Simulation summary

Formula, Symmetry, System, Functional, Remark, Defect formation energy [eV]
rhombohedral Sc2Zr3Zn2, R3m, "neutral vacant Zn site (next to 6 Sc, 3 Zn and 2 Zr), 28-atom cell, from the pure elements", r2SCAN, -, 2.11
cubic SrYAl4, F-43m, "neutral native Sr interstitial, 24-atom cell, from the pure elements", PBEsol, -, 5.19
hilgardite-1A (Ca2H2B5O10Cl), -, "neutral vacant O site (site 2 of 10), 40-atom cell, from the pure elements", LAK, doubtful: it includes the strain energy of another functional's geometry, 6.31
monoclinic MgCd2Zn2O5, Cm, "neutral native Mg interstitial, 30-atom cell, from the pure elements", HSE06, doubtful: it includes the strain energy of another functional's geometry, 0.26